Calculated properties

At the r²SCAN+rVV10//rev-vdW-DF2 level, the reaction Ru(tmm)* + O* → Ru* + CH2C(CH2)CH2O* on Ru(10-11) (tmm: trimethylenemethane) (remark: this method puts whole depositions too far uphill) shows a reaction energy with each species adsorbed separately of 1.10 eV.
At the r²SCAN+rVV10//rev-vdW-DF2 level, the reaction MoCl5* + Zn* → MoCl4* + ZnCl* on the Mo(110) surface (remark: this method puts whole depositions too far uphill) shows a reaction energy with each species adsorbed separately of -0.68 eV.